DFT results

Within HSE06, a near-interfacial silicon vacancy in a SiO2/Si0.75Ge0.25 heterostructure ((110) orientation, Si0.75Ge0.25 strained in plane to match silicon) (2.9 Å from interface 1 on the Si0.75Ge0.25 side, at a site with 2 Ge and 2 Si nearest neighbours) (remark: one site in one model; a metastable level; the carrier is trapped on other atoms nearby; this method missed its lab check; includes rebonding) is found to have a defect transition level above the valence band of Si0.75Ge0.25 for charge -1 → -2, without lattice relaxation after the transition of 1.37 eV, an E(q = -2, geometry of q = -1) − E(q = -2, relaxed geometry) of 0.67 eV, a defect transition level above the valence band of Si0.75Ge0.25 for charge -2 → -1, without lattice relaxation after the transition of 0.46 eV, an E(q = -1, geometry of q = -2) − E(q = -1, relaxed geometry) of 0.24 eV and a mass-weighted structural difference between the equilibrium geometries in charge states -1 and -2 of 12.2 amu^½ Å.